DFT results

At the GGA-PBEsol level, orthorhombic ZrSnO4 (space group Cmmm, No. 65) (2 GPa) (remark: without LO-TO splitting) shows a top zone-centre optical mode of 757 cm^-1. According to SevenNet-0 (machine-learned potential), stannite-type CuMn2InSe4 (space group I-42m) (-2.25% biaxial strain in the (001) plane, other dimensions held) (remark: without LO-TO splitting) has a top zone-centre optical mode of 208 cm^-1. At the GGA-PBEsol level, tetragonal Ag2ZnPbS4 (space group I-4, No. 82) (under biaxial strain of -0.5% in the (001) plane) (remark: without LO-TO splitting) shows a top zone-centre optical mode of 295 cm^-1. According to GGA-PBEsol, rhombohedral LaAuO2 (space group R-3m, No. 166) (4 GPa) (remark: without LO-TO splitting) has a top zone-centre optical mode of 664 cm^-1. At the r²SCAN+D3(BJ) level, monoclinic BiAsSe2Te (space group P21/m, No. 11) (3 GPa) (remark: without LO-TO splitting) shows a top zone-centre optical mode of 224 cm^-1. At the GGA-PBEsol level, cubic PbSe2 (space group Pa-3, No. 205) (remark: without LO-TO splitting) shows a top zone-centre optical mode of 264 cm^-1. According to PET-OMat-S (machine-learned potential), tetragonal LaSc2Ga2 (space group I4/mmm, No. 139) (remark: without LO-TO splitting) has a top zone-centre optical mode of 227 cm^-1. According to PET-OMat-S (machine-learned potential), tetragonal TiVGe (space group I4/mmm, No. 139) (remark: without LO-TO splitting) has a top zone-centre optical mode of 314 cm^-1. According to r²SCAN, hexagonal NaBC (space group P63/mmc, No. 194) (under biaxial strain of -3% in the (0001) plane) (remark: without LO-TO splitting) has a top zone-centre optical mode of 1212 cm^-1. At the GGA-PBEsol level, W2TiSi2C5 (space group R3m) (+2% uniaxial strain along [0001]) (remark: without LO-TO splitting) shows a top zone-centre optical mode of 772 cm^-1. According to HSE06, MnFe2Co3 (space group P4/mmm) (remark: without LO-TO splitting) has a top zone-centre optical mode of 307 cm^-1. According to MACE-MPA-0+D3(BJ) (machine-learned potential), rhombohedral Cd3Zn4Se7 (space group R3m, No. 160) (under biaxial strain of +1% in the (0001) plane) (remark: without LO-TO splitting) has a top zone-centre optical mode of 227 cm^-1. At the PET-OMat-S (machine-learned potential) level, L21 Co2FeSn (remark: without LO-TO splitting) shows a top zone-centre optical mode of 222 cm^-1. At the r²SCAN level, monoclinic Ga3AlN3Sb (space group Cm, No. 8) (under biaxial strain of -2.4% in the (001) plane) (remark: without LO-TO splitting) shows a top zone-centre optical mode of 608 cm^-1. At the GGA-PBEsol level, K2Mg2PSb (space group P4mm) (remark: without LO-TO splitting) shows a top zone-centre optical mode of 303 cm^-1. According to HSE06, trigonal MoSiGe (space group P3212, No. 153) (remark: without LO-TO splitting) has a top zone-centre optical mode of 370 cm^-1. According to PET-OMAD-S (machine-learned potential), monoclinic Ta6C5 (space group C2/m, No. 12) (remark: without LO-TO splitting) has a top zone-centre optical mode of 714 cm^-1. At the GGA-PBEsol level, tetragonal Cu2MnSiSe4 (space group I-42m, No. 121) (using the Cu2CdSiSe4 cell parameters) (remark: without LO-TO splitting) shows a top zone-centre optical mode of 372 cm^-1. At the GGA-PBEsol level, orthorhombic ScHf4Ti (space group Amm2, No. 38) (under biaxial strain of -1.2% in the (100) plane) (remark: without LO-TO splitting) shows a top zone-centre optical mode of 234 cm^-1. According to HSE06, PtIn2 (space group Fm-3m) (-2.4% biaxial strain in the (111) plane) (remark: without LO-TO splitting) has a top zone-centre optical mode of 149 cm^-1. According to optB88-vdW, Hg2GeSiAs4 (space group I-4) (remark: without LO-TO splitting) has a top zone-centre optical mode of 346 cm^-1. According to GGA-PBEsol, cubic Rb3RhH6 (space group Fm-3m, No. 225) (remark: without LO-TO splitting) has a top zone-centre optical mode of 1937 cm^-1. According to PET-OMAD-S (machine-learned potential), tetragonal NiCu4 (space group I4/m, No. 87) (under biaxial strain of -1.2% in the (001) plane) (remark: without LO-TO splitting) has a top zone-centre optical mode of 250 cm^-1. According to GGA-PBEsol, Au2As (space group Fm-3m) (remark: without LO-TO splitting) has a top zone-centre optical mode of 122 cm^-1. At the PET-OMAD-S (machine-learned potential) level, tetragonal AuAg2In (space group P4/mmm, No. 123) (remark: without LO-TO splitting) shows a top zone-centre optical mode of 151 cm^-1. At the HISS level, RhGa2 (space group I4/mcm) (remark: doubtful; without LO-TO splitting) shows a top zone-centre optical mode of 258 cm^-1. At the MACE-MPA-0 (machine-learned potential) level, triclinic SrCuAgPbSSe3 (space group P1, No. 1) (remark: without LO-TO splitting) shows a top zone-centre optical mode of 282 cm^-1. At the r²SCAN level, Sr2GeO4 (space group P21/m) (remark: without LO-TO splitting) shows a top zone-centre optical mode of 748 cm^-1. According to GGA-PBEsol, trigonal ordered BeCd0.5Zn1.5Se3 (space group P3m1, No. 156) (remark: without LO-TO splitting) has a top zone-centre optical mode of 532 cm^-1. At the GGA-PBEsol level, Mn2HgSeTe2 (space group Cm) (remark: not the ground state; without LO-TO splitting) shows a top zone-centre optical mode of 214 cm^-1. At the HSE06 level, orthorhombic Ta2PtPd (space group Cmmm, No. 65) (under biaxial strain of +1.5% in the (001) plane) (remark: without LO-TO splitting) shows a top zone-centre optical mode of 192 cm^-1. According to HSEsol, trigonal YScCu2Ga2 (space group P-3m1, No. 164) (remark: without LO-TO splitting) has a top zone-centre optical mode of 247 cm^-1.